First-principles data

Cu₅Ni₆Ta (P2/m) by DFT-r2SCAN → minimum nickel–copper bond distance d_min 2.45 angstrom, nearest-neighbour Cu–Cu distance 2.48 angstrom, minimum tantalum–nickel bond distance d_min 2.49 angstrom
VSnTl₂Br₆ (P2₁/c) by r2SCAN+U+rVV10 → minimum vanadium–bromine bond distance d_min 2.65 angstrom, minimum tin–bromine bond distance d_min 2.94 angstrom, minimum thallium–bromine bond distance d_min 3.27 angstrom
PdZrSi (Pnma) by DFT-r2SCAN → minimum palladium–silicon bond distance d_min 2.48 angstrom, minimum zirconium–silicon bond distance d_min 2.76 angstrom
Sr₄N₂S (Cmcm) by DFT-r2SCAN → minimum strontium–nitrogen bond distance d_min 2.54 angstrom, minimum strontium–sulfur bond distance d_min 2.90 angstrom